First-principles data

| Compound | Space group | System | Theory | Formation energy of a pair of neighbouring anti-site defects [eV] |
|---|---|---|---|---|
| Ca3Ag8 | Im-3m | Ag–Ca antisite pair, charge: 0 | r²SCAN | 0.97 |
| Mn2RuSi | F-43m | Mn–Ru antisite pair, charge: 0 | r²SCAN | -0.14 |
| wurtzite-derived Zn3MoN4 | - | Mo–Zn antisite pair, charge: 0 | r²SCAN | 4.08 |
| Hf2CuGe | P2_1/m | Cu–Ge antisite pair, charge: 0 | r²SCAN | 0.39 |